First-principles data

Task: estimate the DD-PBE0 on HSE06 geometries result for Zr-site Ga neighboring O-site N in monoclinic zirconium(IV) oxide [P21/c, No. 14] (charge +3, spin 1/2, on the O site with 3 Zr at a mean 2.09 Å, about C1 symmetry, nucleus: N with 2 O at 1.29 to 1.35 Å, 1 Ga at 1.94 Å and 1 Zr at 2.79 Å, part of the defect and with the most spin).
Answer: isotropic ¹⁴N hyperfine coupling a 40.1 MHz, axial ¹⁴N hyperfine coupling b (A∥ = a + 2b) 31.7 MHz, quadrupole coupling eQVzz/h of ¹⁴N 4.45 MHz and net spin on the atom (in its Voronoi cell) 0.527 electrons

Task: estimate the TASK result for Si on C's site near the interface of nitrided SiO2 on 4H-SiC(11-20) (6.8 Å into the 4H-SiC from interface 2, at a site bonded to 4 Si) (remark: one site in one model; one charge is only metastable; the same calculation in HSE06 missed its lab check).
Answer: transition level above valence band of 4H-SiC (+2/+1) -0.35 eV

Task: estimate the HSE06 result for Al-site Ge neighboring N-site S in AlN (aluminium nitride) (charge +1, spin 1/2, about Cs symmetry, nucleus: Al with 4 N at 1.88 to 1.90 Å, 4.92 Å from the atom with the most spin, mean of 2 alike) (remark: this charge is never the stable one; the isotropic part lacks core polarization).
Answer: isotropic ²⁷Al hyperfine coupling a 16.4 MHz and axial ²⁷Al hyperfine coupling b (A∥ = a + 2b) 1.00 MHz

Task: estimate the HSE06 result for an adatom of Br on free-standing monolayer 2H-MoTe2 (remark: a further charge may be stable).
Answer: most stable charge with Fermi level in mid gap -1 e, highest stable charge 1 e and lowest stable charge -1 e